Calculated properties

DFT-PBEsol run on fluorine-terminated (111) diamond surface strained by −2% finished: ΔE of the grafting reaction = 1.33 eV per site
VASP (PBE) run on Si-polar (111) surface of zinc-blende SiC with a mixed monolayer (⅓ SH, ⅔ H) under an applied strain of −2% finished: ΔE of the grafting reaction = -0.0914 eV per site
DFT-PBEsol run on 1:1:1 Cl/F/H-terminated 3C-SiC(111) (Si face, −2% strain) finished: ΔE of the grafting reaction = -0.611 eV per site
DFT-PBEsol run on Ge(111) terminated with 2/3 ML CH3 and 1/3 ML CCH under −1% strain finished: ΔE of the grafting reaction = 0.287 eV per site